Computed values

Si(OEt)4 adsorbed on Si(100)-(2×1), with one F on each dimer atom (coverage 0.85 per nm², intact) was studied in r²SCAN+rVV10 (remark: at best metastable, as a reacted form is lower in r2SCAN+rVV10), where its substrate deformation energy E_def,sub equals 0.22 eV, its adsorbate strain energy (distortion/interaction analysis) equals 0.15 eV, its interaction energy between the distorted adsorbate and distorted surface equals -0.95 eV and its ΔEc,nl on adsorption (nonlocal dispersion term) equals -0.57 eV.

EtCOOH adsorbed on hydroxylated α-Al2O3(0001), with 15.3 bridging OH per nm² (coverage 0.73 per nm², intact) was studied in r²SCAN+rVV10, where its substrate deformation energy E_def,sub equals 0.14 eV, its adsorbate strain energy (distortion/interaction analysis) equals 0.19 eV, its interaction energy between the distorted adsorbate and distorted surface equals -1.37 eV and its ΔEc,nl on adsorption (nonlocal dispersion term) equals -0.21 eV.

O3 adsorbed on amorphous SiO2 with 2.1 OSiMe3 and 2.1 OH per nm² (coverage 0.69 per nm², intact) was studied in r²SCAN+rVV10 (remark: one small patch, and a learned potential made the glass; the surface is metastable, as it has a lower form; at best metastable, as a reacted form is lower in r2SCAN+rVV10), where its substrate deformation energy E_def,sub equals 0.04 eV, its adsorbate strain energy (distortion/interaction analysis) equals 0.00 eV, its interaction energy between the distorted adsorbate and distorted surface equals -0.37 eV, its ΔEc,nl on adsorption (nonlocal dispersion term) equals -0.21 eV, its ZPE change on adsorption equals 0.03 eV and its maximum harmonic frequency of the adsorbate equals 1230 cm-1.